Relaxed structures from a DFT study of Al substituting for Co at the coincidence interface of B20 CoSi(001) with N-terminated TiN(111)

They can include metastable forms and reference structures, such as a clean host or a free molecule. Learned potentials proposed many of the starting structures, and made any amorphous part.

A periodic cell (AlCo71N60Si72Ti45), relaxed in r2SCAN with the first 54 atoms held:
249
Lattice="8.7644 0 0 -4.3822 13.1466 0 0.7467 -0.1852 22.2947" pbc="T T T"
Ti 0.09 1.75 17.892
Ti 5.977 6.956 17.897
Ti 0.124 12.297 17.925
Ti 6.015 1.684 18.019
Ti 1.597 4.384 18.033
Ti 4.493 4.379 17.973
Ti 3.064 6.923 18.027
Ti 3.074 1.722 18.06
Ti 7.395 4.309 18.058
Ti 0.034 7.047 18.051
Ti 1.582 9.596 18.06
Ti 4.477 9.56 18.067
Ti -1.312 9.662 18.142
Ti -2.784 12.291 18.069
Ti 3.059 12.15 18.187
N 5.948 5.239 18.941
N 3.077 0.031 19.008
N 5.958 -0.015 18.958
N 1.532 2.603 18.969
N 4.574 2.638 19.04
N 7.462 2.602 19.043
N 3.011 5.203 19.038
N 0.084 5.272 19.012
N 8.906 0.105 19.114
N 4.559 7.703 19.064
N -1.406 7.953 19.092
N 0.186 10.664 19.104
N 1.567 7.877 19.211
N 3.033 10.432 19.178
N -2.846 10.471 19.238
Co 2.188 0.262 20.638
Si 5.327 7.133 20.629
Co -2.133 9.058 20.647
Co 2.132 9.245 20.639
Co 6.234 0.248 20.744
Si 5.294 2.733 20.652
Si 1.304 2.799 20.677
Si 0.887 11.247 20.675
Si -0.209 4.94 20.756
Co 2.172 4.979 20.778
Co 6.237 5.01 20.767
Si 1.281 7.085 20.806
Si -3.098 11.272 20.809
Si 8.546 0.301 20.894
Co 7.627 2.656 21.034
Co 3.392 11.308 21.538
Si 4.17 0.264 21.617
Si -0.113 9.065 21.648
Si 4.188 4.735 21.657
Co -0.956 6.961 21.7
Si 4.215 9.076 21.666
Co 3.294 2.582 21.787
Co 3.347 6.999 21.851
Co -1.056 11.274 21.852
Co 0.275 1.769 0.301
Co 4.821 1.875 0.506
Si 5.753 4.081 0.535
Si 1.226 4.105 0.633
Co 0.409 6.206 0.629
Co 0.451 10.614 0.636
Co 4.81 10.55 0.626
Si 1.314 12.823 0.61
Si -3.144 12.872 0.634
Co 4.819 6.25 0.67
Si 5.69 8.437 0.671
Si 1.281 8.498 0.715
Si 7.013 1.872 1.281
Si 2.671 1.847 1.482
Co -0.851 3.961 1.532
Co 3.58 4.002 1.54
Si -1.697 6.209 1.453
Si 2.658 10.678 1.468
Co 3.533 12.785 1.524
Si 2.682 6.244 1.552
Co -0.829 8.39 1.572
Co 3.559 8.421 1.594
Si -1.692 10.621 1.573
Co -0.831 12.787 1.556
Co 1.331 0.551 2.793
Co 5.729 0.56 2.77
Si 0.457 2.658 2.801
Si 4.878 2.668 2.803
Co 1.337 4.907 2.795
Co 5.739 4.903 2.775
Co 1.344 9.339 2.84
Co 5.723 9.317 2.842
Si 0.482 7.067 2.863
Si 4.879 7.065 2.863
Si 0.483 11.476 2.876
Si 4.853 11.465 2.863
Si 7.852 0.502 3.642
Si -0.894 4.867 3.641
Si 3.489 0.492 3.68
Co 2.608 2.71 3.688
Co 6.994 2.706 3.685
Si 3.495 4.864 3.654
Co -1.757 7.121 3.713
Co 2.615 7.127 3.726
Si -0.889 9.268 3.709
Si 3.479 9.289 3.7
Co 2.619 11.517 3.727
Co -1.761 11.507 3.756
Co 0.431 1.801 4.962
Co 4.812 1.804 4.981
Si 5.677 4.03 4.988
Si 1.293 4.051 4.987
Co 0.431 6.212 4.98
Co 4.809 6.199 4.97
Si 5.692 8.457 5.05
Co 0.421 10.613 5.022
Co 4.799 10.605 5.026
Si 1.297 8.464 5.061
Si -3.09 12.816 5.054
Si 1.288 12.817 5.073
Si 2.676 1.839 5.844
Si 7.044 1.839 5.832
Co -0.844 4.002 5.841
Si -1.691 6.267 5.823
Si 2.674 6.261 5.835
Co 3.539 3.967 5.855
Co -0.833 8.418 5.936
Co 3.53 8.425 5.905
Si -1.687 10.649 5.922
Si 2.646 10.661 5.897
Co 3.519 12.757 5.927
Co -0.833 12.761 5.967
Si 0.505 2.683 7.126
Co 1.346 4.928 7.102
Co 5.753 4.916 7.072
Co 1.384 0.531 7.176
Co 5.707 0.539 7.2
Si 4.869 7.088 7.155
Co 5.774 9.317 7.178
Co 1.342 9.369 7.179
Si 4.866 11.467 7.244
Si 4.825 2.633 7.285
Si 0.503 7.125 7.252
Si 0.441 11.451 7.455
Si 3.452 4.834 7.944
Co 7.056 2.703 8.014
Si -0.851 4.896 7.975
Co -1.764 7.067 8.046
Si 7.814 0.429 8.085
Si 3.537 0.524 8.149
Co 2.637 2.73 8.145
Co 2.613 7.122 8.054
Si 3.42 9.221 8.078
Si -0.817 9.238 8.189
Co -1.751 11.444 8.217
Co 2.458 11.553 8.447
Co 0.385 1.842 9.158
Si 5.855 4.064 9.153
Co 4.769 6.063 9.153
Co 4.741 10.546 9.242
Si 1.248 4.066 9.296
Co 0.501 6.177 9.3
Si 5.64 8.392 9.368
Si -3.154 12.85 9.419
Co 4.789 1.987 9.696
Co 0.315 10.462 10.003
Si 7.116 1.878 10.226
Si 2.709 6.071 10.207
Co 3.626 8.154 10.233
Si 1.224 12.844 10.156
Si 2.325 1.828 10.321
Co -1.075 8.117 10.256
Si 1.249 8.182 10.292
Co -1.066 12.87 10.271
Co -0.711 4.086 10.355
Si 6.793 6.015 10.353
Si 2.753 10.318 10.356
Si -2.019 10.407 10.373
Co 3.618 12.886 10.393
Al 4.486 4.416 11.018
N 7.385 2.65 11.815
N 4.529 2.713 11.838
N 3.025 5.285 11.838
N 1.713 2.483 11.873
N 5.918 5.359 11.923
N 1.615 13.012 11.93
N 8.926 -0.053 12.009
N 0.034 5.17 11.952
N 1.526 7.845 12.038
N 4.446 7.913 12.003
N -2.741 10.487 11.985
N 0.161 10.518 11.993
N 3.052 -0.018 12.075
N -1.376 7.858 12.084
N 2.99 10.519 12.062
Ti 4.53 0.946 12.858
Ti 0.161 3.473 12.855
Ti 7.458 0.835 12.952
Ti 1.506 6.086 13.028
Ti 0.072 8.803 12.961
Ti 3.036 8.75 13.012
Ti -1.292 11.425 13.002
Ti 4.529 11.407 12.993
Ti 1.584 0.815 13.087
Ti 3.01 3.433 13.101
Ti 5.994 3.481 13.127
Ti -1.34 6.145 13.101
Ti 4.49 6.267 13.093
Ti 5.938 8.75 13.058
Ti 1.555 11.368 13.142
N 5.966 1.729 14.239
N 1.561 4.34 14.25
N 0.115 1.725 14.269
N 3.079 1.733 14.278
N 4.495 4.392 14.271
N 7.441 4.351 14.273
N 0.111 6.987 14.326
N 2.998 7.003 14.312
N 5.944 7.024 14.325
N -1.337 9.639 14.342
N 4.49 9.638 14.33
N -2.802 12.226 14.323
N 0.126 12.252 14.335
N 3.061 12.253 14.305
N 1.559 9.615 14.358
Ti 3.053 0.016 15.489
Ti 5.991 0.043 15.473
Ti 1.579 2.614 15.481
Ti 4.518 2.617 15.493
Ti 7.437 2.629 15.454
Ti 0.11 5.188 15.518
Ti 3.045 5.239 15.486
Ti 5.942 5.262 15.495
Ti -1.343 7.893 15.524
Ti 1.568 7.876 15.539
Ti 8.874 -0.065 15.56
Ti 4.471 7.885 15.554
Ti -2.799 10.503 15.567
Ti 0.109 10.483 15.566
Ti 3.056 10.493 15.588
N 1.595 0.853 16.732
N 4.509 0.899 16.713
N 7.428 0.856 16.698
N 0.113 3.493 16.7
N 3.034 3.485 16.708
N 5.976 3.487 16.685
N -1.321 6.125 16.712
N 1.557 6.122 16.737
N 4.478 6.103 16.718
N 1.608 11.385 16.746
N 3.022 8.727 16.803
N 0.104 8.78 16.795
N 5.966 8.777 16.766
N -1.356 11.39 16.761
N 4.5 11.366 16.818

A periodic cell (AlCo71N60Si72Ti45), relaxed in r2SCAN with the first 54 atoms held:
249
Lattice="8.7644 0 0 -4.3822 13.1466 0 0.7467 -0.1852 22.2947" pbc="T T T"
Ti 0.09 1.75 17.892
Ti 5.977 6.956 17.897
Ti 0.124 12.297 17.925
Ti 6.015 1.684 18.019
Ti 1.597 4.384 18.033
Ti 4.493 4.379 17.973
Ti 3.064 6.923 18.027
Ti 3.074 1.722 18.06
Ti 7.395 4.309 18.058
Ti 0.034 7.047 18.051
Ti 1.582 9.596 18.06
Ti 4.477 9.56 18.067
Ti -1.312 9.662 18.142
Ti -2.784 12.291 18.069
Ti 3.059 12.15 18.187
N 5.948 5.239 18.941
N 3.077 0.031 19.008
N 5.958 -0.015 18.958
N 1.532 2.603 18.969
N 4.574 2.638 19.04
N 7.462 2.602 19.043
N 3.011 5.203 19.038
N 0.084 5.272 19.012
N 8.906 0.105 19.114
N 4.559 7.703 19.064
N -1.406 7.953 19.092
N 0.186 10.664 19.104
N 1.567 7.877 19.211
N 3.033 10.432 19.178
N -2.846 10.471 19.238
Co 2.188 0.262 20.638
Si 5.327 7.133 20.629
Co -2.133 9.058 20.647
Co 2.132 9.245 20.639
Co 6.234 0.248 20.744
Si 5.294 2.733 20.652
Si 1.304 2.799 20.677
Si 0.887 11.247 20.675
Si -0.209 4.94 20.756
Co 2.172 4.979 20.778
Co 6.237 5.01 20.767
Si 1.281 7.085 20.806
Si -3.098 11.272 20.809
Si 8.546 0.301 20.894
Co 7.627 2.656 21.034
Co 3.392 11.308 21.538
Si 4.17 0.264 21.617
Si -0.113 9.065 21.648
Si 4.188 4.735 21.657
Co -0.956 6.961 21.7
Si 4.215 9.076 21.666
Co 3.294 2.582 21.787
Co 3.347 6.999 21.851
Co -1.056 11.274 21.852
Co 0.272 1.77 0.298
Co 4.818 1.876 0.506
Si 5.75 4.079 0.536
Si 1.223 4.101 0.635
Co 0.406 6.201 0.627
Co 4.81 10.546 0.619
Co 0.449 10.611 0.629
Si 1.31 12.822 0.605
Si -3.146 12.874 0.626
Co 4.815 6.245 0.67
Si 5.686 8.429 0.665
Si 1.277 8.492 0.71
Si 7.009 1.873 1.277
Si 2.668 1.849 1.481
Co -0.857 3.958 1.534
Co 3.576 3.999 1.542
Si -1.701 6.199 1.452
Si 2.654 10.672 1.457
Co -0.836 12.787 1.548
Co 3.528 12.787 1.508
Si 2.675 6.235 1.55
Co -0.832 8.377 1.566
Co 3.555 8.41 1.588
Si -1.696 10.611 1.563
Co 1.317 0.556 2.777
Co 5.723 0.561 2.757
Si 0.449 2.661 2.807
Si 4.874 2.668 2.806
Co 1.329 4.9 2.801
Co 5.734 4.897 2.781
Co 1.336 9.328 2.829
Co 5.715 9.304 2.829
Si 4.845 11.461 2.836
Si 4.869 7.05 2.864
Si 0.472 7.051 2.866
Si 0.476 11.472 2.855
Si 7.843 0.508 3.624
Si 3.479 0.494 3.665
Co 2.596 2.71 3.691
Co 6.986 2.708 3.694
Si -0.9 4.855 3.653
Si 3.489 4.854 3.663
Co -1.765 7.098 3.715
Co 2.608 7.105 3.724
Si -0.9 9.249 3.691
Si 3.466 9.269 3.686
Co -1.774 11.501 3.726
Co 2.612 11.514 3.697
Co 0.412 1.801 4.968
Co 4.811 1.8 4.975
Si 1.286 4.044 5.013
Si 5.673 4.028 5.01
Co 0.421 6.191 4.994
Co 4.803 6.185 4.982
Si 1.281 8.435 5.036
Si 5.671 8.433 5.027
Co 0.407 10.602 4.986
Co 4.785 10.595 4.983
Si -3.106 12.819 5.015
Si 1.281 12.809 5.05
Si 2.669 1.841 5.839
Si -1.705 6.241 5.844
Si 2.661 6.24 5.847
Si 2.637 10.641 5.835
Si 7.036 1.839 5.852
Co -0.858 3.992 5.879
Co 3.532 3.972 5.869
Co -0.846 8.384 5.905
Co 3.514 8.393 5.895
Si -1.712 10.63 5.861
Co -0.857 12.762 5.905
Co 3.502 12.752 5.896
Co 1.348 0.521 7.138
Co 5.75 4.888 7.126
Co 5.742 9.301 7.133
Co 1.336 9.362 7.116
Co 5.728 0.499 7.187
Si 4.855 2.63 7.231
Si 0.487 2.683 7.151
Co 1.355 4.915 7.15
Si 4.864 7.067 7.166
Si 4.859 11.462 7.159
Si 0.487 7.105 7.278
Si 0.422 11.428 7.353
Si 3.479 4.811 7.998
Si -0.884 4.866 8.044
Si 3.492 0.449 8.098
Si 7.786 0.378 8.096
Co 2.64 2.701 8.081
Co 7 2.753 8.095
Co -1.753 7.054 8.059
Co 2.601 7.083 8.081
Si -0.859 9.245 8.079
Si 3.358 9.196 8.071
Co -1.787 11.437 8.098
Co 2.287 11.506 8.656
Co 4.728 10.538 9.146
Co 0.394 1.829 9.16
Co 4.809 6.121 9.171
Co 0.483 6.139 9.339
Si 5.673 8.409 9.337
Co 4.793 1.814 9.407
Si 1.331 4.038 9.379
Si 5.661 4.038 9.363
Si -3.139 12.847 9.367
Si 7.134 1.869 10.209
Si 2.764 6.002 10.224
Co 3.653 8.138 10.225
Co -0.987 8.273 10.203
Al 0.288 10.547 10.168
Si 1.25 12.999 10.189
Si 2.353 1.851 10.339
Si 1.324 8.035 10.347
Co -1.092 12.758 10.265
Co 3.599 3.841 10.412
Co -0.688 4.073 10.393
Si 6.813 6.037 10.368
Si 2.975 10.306 10.429
Si -2.21 10.507 10.386
Co 3.657 12.858 10.362
N 7.378 2.651 11.794
N 3.034 5.242 11.833
N 1.646 2.462 11.911
N 4.489 2.701 11.902
N 0.059 5.171 11.948
N 6.032 5.459 11.935
N 8.909 -0.059 12.022
N 4.47 7.929 11.998
N -2.766 10.496 12.047
N 1.573 13.037 11.972
N 3.062 0.003 12.067
N 1.538 7.837 12.095
N -1.342 7.901 12.059
N 0.197 10.522 12.088
N 2.995 10.519 12.122
Ti 4.514 0.984 12.943
Ti 0.155 3.477 12.884
Ti 7.452 0.856 12.951
Ti 3.043 3.508 12.995
Ti 5.937 3.561 12.971
Ti 1.518 6.073 13.025
Ti 4.53 6.198 12.976
Ti 3.06 8.727 13.03
Ti 0.081 8.795 13.014
Ti -1.296 11.461 12.988
Ti 1.581 0.838 13.088
Ti -1.311 6.169 13.116
Ti 5.954 8.745 13.059
Ti 4.525 11.431 13.05
Ti 1.568 11.405 13.183
N 5.97 1.769 14.227
N 4.499 4.41 14.237
N 0.108 1.73 14.275
N 3.067 1.752 14.285
N 1.567 4.34 14.255
N 7.433 4.359 14.257
N 0.134 6.996 14.344
N 3.021 6.994 14.303
N 5.955 7.025 14.314
N 4.496 9.632 14.349
N -2.793 12.235 14.339
N 3.062 12.268 14.33
N -1.332 9.64 14.359
N 1.576 9.618 14.391
N 0.118 12.263 14.356
Ti 7.42 2.65 15.434
Ti 3.049 -0.001 15.514
Ti 5.992 0.042 15.498
Ti 1.583 2.616 15.484
Ti 4.515 2.63 15.478
Ti 0.116 5.212 15.54
Ti 3.047 5.249 15.473
Ti 5.953 5.27 15.48
Ti -1.329 7.895 15.544
Ti 4.48 7.872 15.54
Ti 8.87 -0.051 15.57
Ti 1.576 7.876 15.554
Ti -2.795 10.491 15.58
Ti 0.109 10.491 15.582
Ti 3.061 10.487 15.603
N 1.596 0.864 16.736
N 4.508 0.91 16.713
N 7.427 0.873 16.699
N 0.11 3.499 16.69
N 3.034 3.493 16.705
N 5.974 3.497 16.677
N -1.322 6.123 16.713
N 1.563 6.122 16.742
N 4.48 6.1 16.71
N 3.035 8.724 16.805
N 0.11 8.779 16.802
N 5.967 8.771 16.768
N -1.357 11.389 16.772
N 1.612 11.389 16.755
N 4.503 11.369 16.823

A periodic cell (AlCo71N60Si72Ti45), relaxed in r2SCAN with the first 54 atoms held:
249
Lattice="8.7644 0 0 -4.3822 13.1466 0 0.7467 -0.1852 22.2947" pbc="T T T"
Ti 0.09 1.75 17.892
Ti 5.977 6.956 17.897
Ti 0.124 12.297 17.925
Ti 6.015 1.684 18.019
Ti 1.597 4.384 18.033
Ti 4.493 4.379 17.973
Ti 3.064 6.923 18.027
Ti 3.074 1.722 18.06
Ti 7.395 4.309 18.058
Ti 0.034 7.047 18.051
Ti 1.582 9.596 18.06
Ti 4.477 9.56 18.067
Ti -1.312 9.662 18.142
Ti -2.784 12.291 18.069
Ti 3.059 12.15 18.187
N 5.948 5.239 18.941
N 3.077 0.031 19.008
N 5.958 -0.015 18.958
N 1.532 2.603 18.969
N 4.574 2.638 19.04
N 7.462 2.602 19.043
N 3.011 5.203 19.038
N 0.084 5.272 19.012
N 8.906 0.105 19.114
N 4.559 7.703 19.064
N -1.406 7.953 19.092
N 0.186 10.664 19.104
N 1.567 7.877 19.211
N 3.033 10.432 19.178
N -2.846 10.471 19.238
Co 2.188 0.262 20.638
Si 5.327 7.133 20.629
Co -2.133 9.058 20.647
Co 2.132 9.245 20.639
Co 6.234 0.248 20.744
Si 5.294 2.733 20.652
Si 1.304 2.799 20.677
Si 0.887 11.247 20.675
Si -0.209 4.94 20.756
Co 2.172 4.979 20.778
Co 6.237 5.01 20.767
Si 1.281 7.085 20.806
Si -3.098 11.272 20.809
Si 8.546 0.301 20.894
Co 7.627 2.656 21.034
Co 3.392 11.308 21.538
Si 4.17 0.264 21.617
Si -0.113 9.065 21.648
Si 4.188 4.735 21.657
Co -0.956 6.961 21.7
Si 4.215 9.076 21.666
Co 3.294 2.582 21.787
Co 3.347 6.999 21.851
Co -1.056 11.274 21.852
Co 0.27 1.769 0.3
Co 4.813 1.875 0.509
Si 5.745 4.08 0.536
Si 1.22 4.104 0.635
Co 0.402 6.205 0.629
Co 4.805 10.55 0.627
Co 0.445 10.612 0.638
Si 1.306 12.82 0.609
Si -3.151 12.87 0.633
Co 4.81 6.25 0.672
Si 5.684 8.434 0.671
Si 1.275 8.495 0.716
Si 7.005 1.87 1.281
Si 2.659 1.846 1.482
Co -0.862 3.96 1.53
Co 3.568 4.002 1.542
Si -1.706 6.207 1.453
Si 2.649 10.675 1.469
Co 3.524 12.783 1.522
Si 2.67 6.243 1.554
Co -0.838 8.387 1.573
Co 3.548 8.42 1.595
Si -1.703 10.617 1.573
Co -0.841 12.785 1.555
Co 1.311 0.552 2.791
Co 5.716 0.557 2.765
Si 0.438 2.658 2.806
Si 4.864 2.667 2.801
Co 1.318 4.907 2.799
Co 5.722 4.904 2.775
Co 1.328 9.334 2.843
Co 5.707 9.314 2.842
Si 0.465 7.063 2.871
Si 4.861 7.062 2.865
Si 0.469 11.471 2.877
Si 4.836 11.462 2.863
Si 7.835 0.502 3.641
Si -0.912 4.866 3.641
Si 3.468 0.488 3.675
Co 2.585 2.71 3.688
Co 6.977 2.707 3.686
Si 3.474 4.864 3.655
Co -1.776 7.116 3.717
Co 2.595 7.124 3.731
Si -0.907 9.262 3.71
Si 3.459 9.284 3.704
Co 2.603 11.512 3.73
Co -1.781 11.503 3.754
Co 0.403 1.805 4.973
Co 4.793 1.798 4.966
Si 1.27 4.048 5
Si 5.651 4.034 4.986
Co 0.404 6.204 4.996
Co 4.782 6.201 4.977
Si 5.665 8.456 5.047
Co 0.401 10.603 5.023
Co 4.774 10.601 5.025
Si -3.116 12.816 5.048
Si 1.271 8.454 5.067
Si 1.267 12.809 5.063
Si 2.652 1.835 5.835
Si 7.02 1.845 5.84
Co -0.879 3.996 5.845
Co 3.513 3.98 5.843
Si -1.728 6.263 5.83
Si 2.641 6.259 5.848
Co -0.859 8.413 5.935
Co 3.498 8.415 5.914
Si -1.714 10.643 5.916
Si 2.624 10.656 5.906
Co -0.857 12.752 5.947
Co 3.495 12.759 5.924
Co 1.32 4.932 7.131
Co 5.704 4.903 7.091
Si 4.844 7.091 7.149
Co 1.328 0.53 7.168
Co 5.715 0.529 7.184
Si 4.829 2.63 7.216
Si 0.457 2.696 7.153
Co 5.743 9.315 7.176
Co 1.314 9.353 7.186
Si 4.833 11.466 7.243
Si 0.456 7.113 7.283
Si 0.425 11.443 7.435
Si 3.448 4.824 7.95
Si -0.936 4.886 7.949
Co -1.783 7.083 8.034
Si 7.802 0.45 8.089
Si 3.483 0.482 8.104
Co 2.649 2.687 8.051
Co 6.959 2.765 8.088
Co 2.549 7.108 8.116
Si 3.387 9.207 8.094
Si -0.842 9.249 8.181
Co -1.778 11.443 8.208
Co 2.452 11.542 8.423
Co 4.726 6.144 9.131
Co 0.361 1.912 9.192
Co 4.721 10.545 9.238
Si 1.412 4.058 9.298
Si 5.584 4.062 9.3
Co 0.369 6.079 9.346
Co 4.827 1.801 9.434
Si 5.608 8.404 9.368
Si -3.164 12.887 9.404
Co 0.312 10.475 10.004
Si 1.207 12.814 10.145
Si 7.066 1.797 10.207
Si 2.717 6.022 10.239
Co -1.095 8.15 10.25
Si 6.622 6.124 10.327
Co 3.595 8.143 10.257
Si 1.219 8.165 10.26
Co -1.103 12.883 10.274
Si 2.307 1.887 10.369
Co 3.572 3.853 10.395
Si 2.74 10.333 10.357
Si -2.038 10.411 10.368
Co 3.626 12.86 10.386
Al -0.632 4.099 10.629
N 7.393 2.687 11.754
N 3.036 5.247 11.83
N 1.622 2.483 11.947
N 4.496 2.701 11.877
N 6.079 5.403 11.922
N 1.594 13.028 11.923
N 8.915 -0.047 12.019
N 1.554 7.836 12.007
N 4.476 7.918 11.986
N -2.739 10.492 11.987
N 0.168 10.525 11.989
N 3.041 0.001 12.069
N 0.118 5.146 12.054
N -1.34 7.875 12.089
N 2.99 10.516 12.063
Ti 7.448 0.842 12.95
Ti 4.518 0.966 12.881
Ti 3.055 3.504 12.984
Ti 5.938 3.552 12.989
Ti 1.538 6.088 13.044
Ti 4.537 6.203 12.983
Ti 3.063 8.734 13.006
Ti 0.104 8.816 12.959
Ti -1.287 11.436 12.988
Ti 4.529 11.407 12.982
Ti 1.585 0.824 13.101
Ti 0.206 3.446 13.101
Ti -1.288 6.152 13.105
Ti 5.965 8.746 13.057
Ti 1.563 11.38 13.14
N 5.968 1.759 14.215
N 4.505 4.406 14.237
N 0.103 1.71 14.297
N 3.075 1.746 14.284
N 1.598 4.346 14.292
N 7.431 4.357 14.287
N 0.146 6.996 14.344
N 3.04 7.003 14.292
N 5.963 7.021 14.312
N -1.327 9.642 14.339
N 4.5 9.636 14.324
N -2.799 12.225 14.327
N 0.124 12.26 14.333
N 3.059 12.254 14.303
N 1.573 9.619 14.356
Ti 3.057 -0.008 15.508
Ti 5.982 0.033 15.48
Ti 8.867 -0.031 15.539
Ti 1.592 2.605 15.508
Ti 4.517 2.623 15.471
Ti 7.413 2.638 15.464
Ti 3.045 5.239 15.466
Ti 5.965 5.268 15.478
Ti -1.327 7.904 15.533
Ti 1.59 7.892 15.543
Ti 4.481 7.881 15.541
Ti 0.12 5.221 15.56
Ti -2.8 10.503 15.565
Ti 0.111 10.492 15.561
Ti 3.06 10.495 15.583
N 1.598 0.855 16.738
N 4.508 0.904 16.709
N 7.423 0.862 16.698
N 0.112 3.498 16.697
N 3.043 3.49 16.712
N 5.97 3.493 16.681
N -1.321 6.13 16.716
N 1.569 6.128 16.743
N 4.485 6.103 16.707
N 1.612 11.389 16.745
N 3.036 8.731 16.802
N 0.113 8.781 16.793
N 5.971 8.776 16.762
N -1.354 11.388 16.763
N 4.502 11.369 16.814
